Q: What does r2SCAN + Boltzmann transport with a constant mean free path give for D023 InPd₃ (after r2SCAN structural relaxation) (remark: this method missed its lab check)?
A: The ordinary low-field Hall coefficient RH for B ∥ a at 295 K (negative for electrons) is 14.5 ×10⁻¹⁰ m³/C, the ordinary weak-field Hall coefficient at 295 K with the field along the c axis (negative for electron-like carriers) is 0.583 ×10⁻¹⁰ m³/C and the direction-averaged ordinary low-field Hall coefficient RH at 295 K (negative for electrons) is 9.85 ×10⁻¹⁰ m³/C.

Q: What does r2SCAN + Boltzmann transport with a constant mean free path give for vanadium aluminum carbide MAX phase (P6₃/mmc) (after r2SCAN structural relaxation) (remark: this method missed its lab check; a component's sign depends on the scattering that is assumed; so anisotropic that a polycrystal's value can lie far from the mean)?
A: The ordinary low-field Hall coefficient RH for B ∥ a at 295 K (negative for electrons) is -0.853 ×10⁻¹⁰ m³/C, the ordinary weak-field Hall coefficient at 295 K with the field along the c axis (negative for electron-like carriers) is -0.327 ×10⁻¹⁰ m³/C and the direction-averaged ordinary low-field Hall coefficient RH at 295 K (negative for electrons) is -0.678 ×10⁻¹⁰ m³/C.